{"compound": "a-InGaZnO4 terminated by OH at an areal density of 6.9 nm⁻²", "system": "loss peak (mostly the N-H stretch of hydrogen-bonded NH bonded to C and Si) in the infrared difference spectrum (after less before, reacting groups only, field normal to the surface, 20 cm-1 line width) of the step O-H* + O-SiH2(NHtBu)* → (O)2SiH2* + tBuNH2 (earlier: SiH2(NHtBu)2 binds at O-H and loses NHtBu as tBuNH2), 1.2 nm² per periodic cell", "method": "r2SCAN+rVV10", "remark": "such values missed their lab check in r2SCAN+rVV10; one small patch, and a learned potential made the glass; the product may have lower forms", "harmonic wavenumber [cm-1]": 3323}